r²SCAN+rVV10 run on SbNS [P21/c], 121Sb Mössbauer spectrum finished: isomer shift against InSb (Sb) = -3.61 mm/s, quadrupole coupling (Sb) = 13.65 mm/s, field gradient Vzz (Sb) = -31.1 ×10²¹ V/m², field gradient's asymmetry (Sb) = 0.64
r²SCAN run on Pd2SbSc [Pmmn, No. 59], Mössbauer hyperfine parameters of 121Sb finished: isomer shift against InSb (Sb) = 1.97 mm/s, quadrupole coupling (Sb) = 7.86 mm/s, field gradient Vzz (Sb) = -17.9 ×10²¹ V/m², field gradient's asymmetry (Sb) = 0.15
r²SCAN run on In3La10Sb3 [P-62m, No. 189], Mössbauer hyperfine parameters of 121Sb finished: isomer shift against InSb (Sb) = 1.24 mm/s, quadrupole coupling (Sb) = 2.81 mm/s, field gradient Vzz (Sb) = -6.41 ×10²¹ V/m²
r²SCAN run on S6Sb2V3 [P63/mcm, No. 193], Mössbauer hyperfine parameters of 121Sb finished: isomer shift against InSb (Sb) = -5.14 mm/s, quadrupole coupling (Sb) = -12.50 mm/s, field gradient Vzz (Sb) = 28.5 ×10²¹ V/m², field gradient's asymmetry (Sb) = 0.02
r²SCAN run on Na3SbO4 [P2/c], 121Sb Mössbauer spectrum finished: isomer shift against InSb (Sb) = 7.37 mm/s, quadrupole coupling (Sb) = -3.82 mm/s, field gradient Vzz (Sb) = 8.72 ×10²¹ V/m², field gradient's asymmetry (Sb) = 0.50
r²SCAN+rVV10 run on Br4LiSb [P2/m, No. 10], Mössbauer hyperfine parameters of 121Sb finished: isomer shift against InSb (Sb) = -9.82 mm/s, quadrupole coupling (Sb) = 4.66 mm/s, field gradient Vzz (Sb) = -10.6 ×10²¹ V/m², field gradient's asymmetry (Sb) = 0.15
r²SCAN run on GaHf3Sb2Ti3 [P-62m, No. 189], Mössbauer hyperfine parameters of 121Sb finished: isomer shift against InSb (Sb) = 2.58 mm/s, quadrupole coupling (Sb) = 0.09 mm/s, field gradient Vzz (Sb) = -0.21 ×10²¹ V/m², field gradient's asymmetry (Sb) = 0.00
r²SCAN run on Mn2Pd9Sb [P4/mmm, No. 123], Mössbauer hyperfine parameters of 121Sb finished: isomer shift against InSb (Sb) = 0.46 mm/s, quadrupole coupling (Sb) = -0.35 mm/s, field gradient Vzz (Sb) = 0.80 ×10²¹ V/m², field gradient's asymmetry (Sb) = 0.00